formula & symmetry & case & theory & unit-cell parameter a [Å] & c lattice constant [Å] & average nearest-neighbor distance at the 4-coordinate dopant site [Å] & volume change per atom [%] \\
\hline
wurtzite MgTe & P63mc & Cu substituting for Mg, 1 in 18 & PBE & 4.581 & 7.483 & 2.642 & -1.343 \\